First-principles data

Within PBEsol ΔSCF on r2SCAN+rVV10 geometries, a Cl atom (bonded to Ta, and to Hf of the surface) of intact adsorbed TaCl5 on fluorinated monoclinic HfO2(-111), with 18.3 F per nm² (coverage 0.76 per nm²) (remark: not checked against measurements; the surface is metastable, as it has a lower form; partly dissociated, with a bond stretched by over 18%; a bond of the surface opens) is found to have a Cl 2p3/2 binding energy shift with respect to the mean Cl bonded to Ta in the free TaCl₅ molecule (5 atoms) of 0.11 eV.
Within ωB97X-D3(BJ), the gas-phase protonolysis Al(CH₃CH(CH₃)O)(CH₃)I + HI → Al(CH₃CH(CH₃)O)I2 + CH₄ is found to have a singlet TS entropy relative to isolated reactants (T = 298 K, p = 1 bar) of -161.4 J/(mol K) and a zero-point energy of the singlet transition state relative to the separated reactants of 1.1 kJ mol⁻¹.
the splitting of the Si–Si linkage in SiH(SiH₃)(OH)-SiH₃ (a molecular model of silicon) by the combined action of HF and H₃O⁺ in water (3 further explicit waters, etchant at 1 mol/L, its parts already together, associative path) was studied in PBE0-D3(BJ)/SMD//B3LYP-D4 (remark: this method missed its lab check), where its complexation free energy at 25 °C (reactant complex minus separated reactants) equals 17.1 kJ mol⁻¹, its G_rel of the Si–F bond-forming, H-transfer transition state TS1 (25 °C, zero at separated reactants) equals 81.8 kJ mol⁻¹, its ΔG for forming the first intermediate, an adduct, from the separate reactants at 25 °C equals 69.3 kJ mol⁻¹, its free energy of intermediate 2 (an adduct) with respect to the isolated reactants at 25 °C equals 30.0 kJ mol⁻¹, its Gibbs energy of the third transition state relative to the separated reactants (Si-Si breaks and 2 H transfers, 25 °C) equals 111.3 kJ/mol and its relative free energy of the product complex (PC) at 25 °C, with the sum of the isolated reactants set to zero equals -75.0 kJ mol⁻¹.
Within rev-vdW-DF2, adsorbed SiHCl₂ on Si-terminated TaSi₂(101̄2) carrying 6.5 pre-adsorbed I per nm² (1.53 nm² cell) (remark: the surface itself rearranges; the layer rearranges into a higher form than its reference, and a lower one may exist; an adsorbed state may be short-lived; the search may have missed a lower arrangement of the layer) is found to have a nearest-neighbour distance from adsorbate Si to surface Si of 2.49 Å, a maximum Cl-Si bond length within the adsorbate of 2.10 Å and an intramolecular Si–H bond length of the adsorbed species of 1.50 Å.
Within r2SCAN, an O vacancy near the interface of Al2O3 on Al0.25Ga0.75N(0001) (1.1 Å into the amorphous Al2O3 from interface 1, the Ga face, (0001), of Al0.25Ga0.75N against Al2O3, total charge 0, reaction: the O vacancy + H2 → 2 H on its cations) (remark: one path at one site in one model; not checked against measurements) is found to have an E_FS − E(site⁰) − E(H₂, gas) of -1.10 eV.
O_N-doped cubic BN (F-43m) at 3.12% N-site occupancy (2.7×10^21 cm^-3) (periodic array of neutral dopants, at the undoped r2SCAN lattice, no spin-orbit coupling) was studied in HSE06 on r2SCAN geometries (remark: this method missed its lab check), where its calculated change in E_g on adding as many electrons to the undoped host in jellium equals -0.117 eV, its electron optical effective mass (undoped host, same electron concentration, jellium background) equals 0.420 m0 and its intraband plasma frequency of the pure host at equal electron doping with a homogeneous neutralizing background equals 2.95 eV.
Within HSE06+D3(BJ), the W_Hf substitutional defect near the interface of amorphous HfO₂ on 1L WS₂ (2.3 Å into the amorphous HfO2 from interface 1, at a site bonded to 6 O) (remark: one site in one model) is found to have a net spin polarization N↑ − N↓ in charge state +2 of 0.00 Bohr magnetons, a shortest bond length of the W atom, to O, charge state +2 of 1.776 Å and a q_IAO(W), charge state +2 of 2.01 e.
interstitial H near the interface of amorphous Al2O3 on ZnO(11-20) (5.5 Å into the ZnO from interface 1, bonded to 1 O at charge +1, bonded to 3 Zn at charge -1) was studied in TASK (remark: one site in one model; a metastable level in HSE06; the same calculation in HSE06 missed its lab check), where its E_t − E_v (0/-1), ZnO equals 1.14 eV.
Within RPBE//rev-vdW-DF2, the reaction Al(N(CH3)2)2* → Al(N(CH3)2)* + N(CH3)2* on Al/Cu-terminated η2-CuAl(001) (axes b < c < a) (remark: this method puts whole depositions too far uphill) is found to have a ΔE_r (each adsorbed species calculated separately) of 0.38 eV.
the transition state of the gas-phase protolysis Ga(C2H5)2(NH2) + NH3 → Ga(C2H5)(NH2)2 + C2H6 (singlet path) was studied in ωB97X-D3(BJ), where its imag. freq. (abs. value) equals 1588 cm-1, its gallium–hydrogen interatomic distance for the additional bond joining the reactants equals 1.87 Å, its Ga-H Mayer bond order (extra bond between the reactants) equals 0.15 and its sum of Hirshfeld charges on the atoms of the first reactant equals -0.01 e.
An O atom (in C7H12HfNO; bonded to H and Hf, and to La of the surface; accepting an H bond from O) of the adsorbed product of the step O-Hf(C5H5)(NMe2)2* + H2O → O-Hf(C5H5)(NMe2)(OH)* + HNMe2 (earlier: HfCp(NMe2)3 binds at O-H and loses NMe2 as HNMe2) on hydroxylated hexagonal La2O3(0001), with 10.0 OH per nm² (coverage 0.83 per nm²) was studied in PBEsol ΔSCF on r2SCAN+rVV10 geometries (remark: its lab check passed, but had no case like this; one of several forms of this termination; the surface is metastable, as it has a lower form; the product may have lower forms; a little less sure, as it converged slowly), where its binding energy E_b of the oxygen 1s level with respect to the vacuum level of the surface without adsorbates (calibrated to one measured line) equals 535.05 eV.
Ni on Co's site near Co on Si's site in CoSi₂ (Fm3̄m, no. 225) was studied in r2SCAN, where its relaxation volume V_rel calculated with a supercell of 192 lattice sites equals 1.1 Å3, its shortest defect–Co distance equals 2.32 Å and its net atomic charge of the Ni defect atom from Bader analysis equals -1.01 e.
Within r2SCAN on HSE06 geometries, the complex formed by substitutional Au and substitutional Se in Si (charge +1, spin 1, about C3v symmetry, nucleus: Se with 3 Si at 2.42 to 2.43 Å and 1 Au at 2.74 Å, part of the defect, 2.74 Å from the atom with the most spin) (remark: the ground state is unsure; the isotropic part lacks core polarization; in a test radical the isotropic part was over 25% off the all-electron value) is found to have a selenium-77 isotropic hfcc of -6.68 MHz and an anisotropic ⁷⁷Se hyperfine coupling constant b (A∥ = a + 2b) of -2.06 MHz.
the antipolar Pbca phase of HfO₂ with Ca substituted on 6.25% of the cation sites and 3.12% of the O sites vacant for charge compensation (clamped to the polar phase's (001) plane at 0% biaxial strain, in its own lowest orientation, one quasi-random Hf30Ca2O62 cell) was studied in PBEsol (remark: not checked against measurements), where its calculated bandgap (counting any defect levels) equals 3.72 eV.
Within ωB97M-V//ωB97X-D3(BJ), the gas-phase ion-pair formation e⁻ + HfH(NMe2) → HfH⁻ + NMe2⁺ (rearranged) + e⁻ (remark: not checked against measurements; the spin-orbit correction may lower a closed shell slightly too much) is found to have a thermochemical threshold E_th(0 K) of 9.55 eV.
Al replacing Zr in ZrHfO₄ (Pc, no. 7) (net spin 2 μB at charge +1 and 1 μB at charge 0) was studied in r2SCAN (remark: the same atoms are lower as another defect; one charge would lose its carrier to a band; such values missed their lab check), where its effective phonon energy ħΩ in charge state +1, along the +1/0 configuration coordinate equals 22 meV, its Franck–Condon relaxation energy in charge state 0 after a vertical transition from charge state +1 equals 0.96 eV, its S_HR in charge state 0, from the geometry of charge state +1 equals 25, its effective phonon energy ħΩ in charge state 0, along the +1/0 configuration coordinate equals 31 meV and its luminescence band width at 0 K for capture of an electron by the defect with charge +1 equals 0.52 eV.
Within rev-vdW-DF2, the band of the C-H stretch of CH3 bonded to N (mixed with the antisymmetric C-H stretch of CH3 bonded to N; the 2nd highest in wavenumber of 3 such; one mode per cell) at the reacting site after the step O-H* + Hf(NMe2)4 → O-Hf(NMe2)3* + HNMe2 on AlN(101̄0) with all Al on-top sites singly occupied by OH and all N on-top sites by H (0.9 nm² cell) (remark: the product may have lower forms) is found to have a band position (harmonic approximation) of 2869 cm-1.
Within r2SCAN, Te on Ge's site at the 90° Shockley partial in Ge (Fd-3m) (Burgers vector 1/6⟨112⟩, line along ⟨110⟩, glide plane (111), core structure: glide set, with the double-period reconstruction, one defect per 16.1 Å of line) (remark: not checked against measurements) is found to have an ε(+1/0) − E_VBM,bulk at the core of 0.20 eV and a bulk defect level (+2/+1) above E_v of 0.32 eV.
Within CCSD(T)//ωB97X-D3(BJ), dissociative ionization of gaseous HfCl₄(CO) to HfCl₄⁺ + CO + 2e⁻ by electron impact (remark: not checked against measurements) is found to have a thermochemical threshold E_th(0 K) of 11.73 eV.
lanthanum-doped HfO₂ in the polar Pca2_1 phase, La on 6.25% of cation sites with compensating V_O on 1.56% of O sites ((111) film at +1% biaxial strain, one quasi-random Hf30La2O63 cell, lowest unconstrained path found for polarization reversal in 32 formula units) was studied in LDA (remark: not checked against measurements), where its polarization reversal barrier equals 48.5 meV per formula unit.
The reaction Zr* + TMEDA(g) → Zr(TMEDA)* (TMEDA = tetramethylethylenediamine) at a top Zr atom (originally bonded to 6 F) on ZrF₄ (amorphous) (1.39 nm² cell) was studied in RPBE//r2SCAN+rVV10 (remark: not checked against measurements; one site of one small amorphous model), where its reaction energy of the ligand's uptake equals 0.02 eV.
An H atom (of a hydroxyl; nearest O at 0.998 and 1.71 Å; its O has Zn at 2.00 Å (which has 4 O), Zn at 2.03 Å (3 O), Zn at 2.05 Å (4 O)) at interstitial H (charge -1; as a hydroxyl; nearest metals Zn at 2.4 Å, Zn at 2.4 Å, Zn at 2.4 Å, Zn at 2.7 Å and Ga at 2.9 Å) in amorphous Ga-Zn oxide (Ga:Zn = 1:2) was studied in LAK on r2SCAN geometries (remark: such values missed their lab check, which had only other elements; a learned potential made the glass; it may ionize in a larger cell; metals trap two of the electrons, and in HSE06 such forms are almost never as stable as charge +1; includes a lasting rearrangement of the glass), where its ²H quadrupole coupling constant C_Q equals 0.195 MHz and its quadrupolar asymmetry equals 0.03.
a single Ir adatom on Ti(0001) under 3% of biaxial compression was studied in RPBE (remark: the same calculation in r2SCAN+rVV10 missed its lab check on metal adatoms; the program warned about an electronic state; the clean slab's structure differs between functionals), where its adatom adsorption energy E_ads (gas-phase atom as zero, negative if bound) equals -7.682 eV.
Within harmonic transition-state theory on rev-vdW-DF2, the reaction RuF5* + H* → RuF4* + HF* on Ru(0001) precovered with 11.8 H per nm² (1.02 nm² cell) (remark: this method missed its lab check on clean surfaces' barriers; only an estimate, as no saddle converged; may be too fast, as any rise to the separated fragments isn't counted) is found to have a common logarithm of the rate constant of the forward reaction in s⁻¹ per site, at 200 °C and unit coverages of -2.5, a common logarithm of the rate constant of the forward reaction in s⁻¹ per site, at 300 °C and unit coverages of 0.3 and a common logarithm of the rate constant of the forward reaction in s⁻¹ per site, at 400 °C and unit coverages of 2.3.
A Ga atom (bonded to 4 O at 1.85 to 1.89 Å) in amorphous In-Ga-O with In:Ga = 1:5 (defect-free, quenched sample 5) was studied in r2SCAN (remark: such values missed their lab check; a learned potential made the glass), where its ⁷¹Ga quadrupole coupling constant (C_Q) equals 13.5 MHz and its quadrupolar asymmetry equals 0.59.
H-passivated 4H-SiC(0001̄), one H on each outermost C, after 1.0 HCl per nm² have been taken up (0.98 nm² cell) was studied in RPBE//r2SCAN+rVV10 (remark: a rebuilt layer, which a real surface needn't reach; on the hexagonally stacked one of this polytype's two terraces; r2SCAN+rVV10 missed its lab check on level shifts), where its vacuum-level shift ΔE_vac from the unmodified surface, with the slab-interior potential as reference equals 0.73 eV.
Within transition-state theory with Eckart tunneling on CCSD(T)//ωB97X-D3(BJ), the gas-phase protolysis Al(CH3)2Cl + HBr → Al(CH3)2Br + HCl (remark: the same calculation in ωB97M-V missed its lab check on rates; overstated, as the saddle lies below the reactants; its basis overbinds saddles with such heavy atoms, so the barrier is probably too low) is found to have a log10 k_HPL at 100 °C (k in cm³/molecule/s) of -13.2, a log10 k_HPL at 200 °C (k in cm³/molecule/s) of -13.2, a log10 k_HPL at 300 °C (k in cm³/molecule/s) of -13.2 and a log10 k_HPL at 400 °C (k in cm³/molecule/s) of -13.1.
An O atom (bonded to 3 In and 1 Zn; 3.80 Å from the defect) at an O vacancy (charge +2; the missing O was bonded to 1 In and 2 Zn; nearest metals Zn at 2.0 Å, Zn at 2.1 Å, In at 2.3 Å, Zn at 3.2 Å and In at 3.6 Å) in amorphous In-Zn oxide (In:Zn = 5:1) was studied in r2SCAN (remark: not checked against measurements; a learned potential made the glass; without the cell's charged background, about 0.2 eV higher per unit of positive charge; with the core hole its sign may differ), where its O 1s binding energy shift without final-state effects, relative to the O average in the defect-free film equals 0.45 eV and its initial-state O 1s core-level shift (CLS) from the same atom's binding energy in the pristine structure equals 0.21 eV.
Within r2SCAN, an H atom (neighbours Ga at 1.56 Å (which has 3 O), In at 2.34 Å (4 O); nearest O at 2.69 and 2.75 Å; H at 2.15 Å) at an O vacancy holding two H (charge 0; as two H on metals; the missing O was bonded to 1 In and 2 Ga; nearest metals Ga at 2.0 Å, In at 2.1 Å, Ga at 2.5 Å, In at 3.0 Å and Ga at 3.4 Å) in amorphous In-Ga-Zn-O (In:Ga:Zn = 2:3:1) (remark: such values missed their lab check, which had only other elements; a learned potential made the glass) is found to have a ²H quadrupole coupling constant C_Q of 0.078 MHz and a quadrupolar asymmetry of 0.12.
Within r2SCAN, an O atom (bonded to 1 In and 2 Ga; 2.98 Å from the defect) at an O vacancy (charge +2; the missing O was bonded to 2 Ga and 1 Zn; nearest metals Ga at 1.9 Å, Zn at 2.1 Å, Ga at 2.6 Å, Ga at 3.4 Å and Ga at 3.4 Å) in amorphous In-Ga-Zn oxide (In:Ga:Zn = 1:4:1) (remark: not checked against measurements; a learned potential made the glass; includes a lasting rearrangement of the glass; without the cell's charged background, about 0.2 eV higher per unit of positive charge; with the core hole its sign may differ) is found to have an O 1s binding energy shift without final-state effects, relative to the O average in the defect-free film of 0.09 eV and an initial-state O 1s core-level shift (CLS) from the same atom's binding energy in the pristine structure of 0.03 eV.
Interstitial Co in Zn4SeS3 (P-43m) (an ordered alloy) was studied in r2SCAN with HSE06 band edges (remark: a lower state may be missing; less sure for a partly filled d or f shell; the host's gap may be too narrow), where its trap level E_t − E_v (2+/+) equals 0.62 eV, its trap depth E_c − E_t (2+/+) equals 2.41 eV, its trap level E_t − E_v (+/0) equals 2.71 eV and its trap depth E_c − E_t (+/0) equals 0.32 eV.
The complex formed by Na replacing Zn and Na replacing Zn in ZnO (charge -1, spin 1/2, about Cs symmetry, nucleus: Zn with 4 O at 1.92 to 1.99 Å, 3.08 Å from the atom with the most spin) was studied in PBEsol on HSE06 geometries (remark: another electronic state than HSE06's), where its eQV_zz/h (⁶⁷Zn) equals -7.26 MHz and its net spin within the atom's Voronoi cell equals 0.004 electrons.